| Crystal | Space group | System | Functional | Remark | Result |
|---|---|---|---|---|---|
| the aqueous cleavage of the Ge-Ge bond of Ge(OH)3-GeH3 (a cluster model of germanium) by HF2⁻ with NH4⁺ | - | 3 further explicit waters, etchant at 1 mol/L, its parts already together, associative path | PBE0-D3(BJ)/SMD//B3LYP-D4 | this method missed its lab check; ωB97M-V's barriers for Ge and SiGe are far above those from measured etch rates | overall free-energy barrier ΔG‡ (25 °C, largest climb from the reactants or any earlier minimum) 144.3 kJ mol⁻¹; log10(k$_{Eyring}$/s⁻¹) per bond at 25 °C with 1 mol/L pre-associated etchant -12.5 |
| wurtzite gallium nitride | P6$_{3}$mc | complex of P substituting for N and a Ga vacancy defect (PN–VGa), net spin 1 μB at charge -2 and 0 μB at charge -3 | r2SCAN | the same atoms are lower as another defect; one charge would lose its carrier to a band | generalized coordinate change ΔQ, charge states -2/-3 1.58 amu^½ Å; largest atomic displacement between the -2 and -3 charge states 0.15 angstrom |